dissociative electron ionisation of an isolated InF2Cl molecule into InFCl⁺, atomic fluorine and 2 outgoing electrons by CCSD(T)//ωB97X-D3(BJ) (remark: not checked against measurements) -> thermochemical threshold energy at 0 K 13.02 eV
sulfur at a Σ5 coincidence-site-lattice symmetric tilt boundary in fcc Cu, (310) plane and [001] tilt axis, Cu-site substitution, solute areal density 2.47 nm⁻² by r2SCAN + Landauer transport (remark: this method missed its lab check on pure metals' clean boundaries) -> specific resistance added to the clean boundary's 0.3 fΩ m², specific resistance 0.454 fΩ m², mean electron reflection probability 34.2 %, Landauer conductance per area 0.7532 ×10¹⁵ S/m²
the aqueous cleavage of the Sn-N bond of Sn(OH)3-NHSn(OH)3 (a cluster model of the oxidised surface of a nitride of Sn) by water, 3 further explicit waters, in pure water, hydrolysis by ωB97M-V/SMD//B3LYP-D4 (remark: this method missed its lab check; the metal has fewer neighbors than in many solids, so may react far more easily than its film; the metal may hold too few waters; ωB97M-V's barriers on metals are below measured ones; forms with a further bridge, which can be much lower, were left out) -> gas-phase electronic part of the Gibbs energy barrier at 25 °C 66.1 kJ/mol, continuum solvation part of the Gibbs energy barrier at 25 °C -8.5 kJ/mol, zero-point part of the Gibbs energy barrier at 25 °C -5.4 kJ/mol, thermal enthalpy part of the Gibbs energy barrier at 25 °C 0.8 kJ/mol, entropic (-TΔS) part of the Gibbs energy barrier at 25 °C -2.2 kJ/mol
amorphous Si2N2O substrate exposing 1.7 NH2, 3.4 OH and 3.4 NH sites per square nanometer, reaction N-H* + MoCl5 → N-MoCl4* + HCl at a full inhibitor layer of (dimethylamino)trimethylsilane (bound by SiMe3(NMe2) + H* → SiC3H9* + C2H7N; 2.5 per nm²), 1.18 nm² surface unit cell, gas-phase pressure of 10 Pa by transition-state theory on optB88-vdW//r2SCAN+rVV10 (remark: not checked against measurements; its edge-sharing tetrahedra may be unusually reactive; one patch of a glass that a learned potential made; the slab has a lower form; with estimated vibrations) -> log10 of the net rate per site in s⁻¹, ignoring competing reactions (250 °C) -3.1, log10 of the net rate per site in s⁻¹, ignoring competing reactions (400 °C) -3.1, log10 of the net rate per site in s⁻¹, ignoring competing reactions (550 °C) -3.1